Calculated properties

r2SCAN+rVV10 with HSE06 band edges gives Ia-3 La2O3(110) on P-4m2 InGaAs2(100) [zincblende (110)], fit 2 a valence offset (film less substrate) of -2.79 eV and a conduction offset (film less substrate) of 1.56 eV.
r2SCAN+rVV10 predicts that CuScO2 (10-10) covered by TaN (10-10) [P-6m2] (remark: this method failed a lab check: work of separation) has a work of separation of 0.749 J/m².
r2SCAN+rVV10 gives ScF3 (100) covered by TaS2 (0001), coincidence cell 2 (remark: this method failed a lab check: work of separation) a work of separation of 0.145 J/m².
r2SCAN+rVV10 with HSE06 band edges predicts that the MoSe2 (0001)/BeSe (110) heterointerface has a valence offset (film less substrate) of 1.10 eV and a conduction offset (film less substrate) of -0.836 eV.
r2SCAN+rVV10 gives F-43m ThNiSn(110) on Pnma Sb2Se3(100) a work of separation of 1.59 J/m², a shortest distance across of 2.45 Å and an interface dipole of -0.926 eV.
r2SCAN+rVV10 gives Fm-3m SrO(100) on C2/c SrGeO3(11-1) a work of separation of 0.633 J/m², a shortest distance across of 1.79 Å and an interface dipole of -1.88 eV.
r2SCAN+rVV10 gives C2/c Y2MoO6(100) on I4/mmm Sr4P2O(001) a work of separation of 0.935 J/m², a shortest distance across of 2.34 Å and an interface dipole of 0.930 eV.
r2SCAN+rVV10 gives Co2Si (101) covered by V5Si3 (110) a work of separation of 5.15 J/m², a shortest distance across of 2.23 Å and a contact potential of -0.763 eV.
r2SCAN+rVV10 with HSE06 band edges predicts that P-3m1 CaI2(0001) on P-3m1 AgScSe2(10-10), fit 2 has a valence offset (film less substrate) of -1.27 eV and a conduction offset (film less substrate) of 1.66 eV.
r2SCAN+rVV10 with HSE06 band edges predicts that LaGaO3 (110) covered by Pt (111) (remark: this method failed a lab check: a barrier's change between two metals on one substrate) has an electron barrier of 2.78 eV and a hole barrier of 2.72 eV.
r2SCAN+rVV10 predicts that Fd-3m LaMg2(100) on Fm-3m TiN(100) has a work of separation of 1.70 J/m², a shortest distance across of 2.12 Å and a contact potential of 0.797 eV.
DFT-r2SCAN predicts that HfTiN2 (R-3m, no. 166) has a density of 9.95 g/cm³, an energy above competing phases of 41 meV/atom, a cohesive energy of 7.05 eV/atom and a states at Fermi level of 0.39 per eV per atom.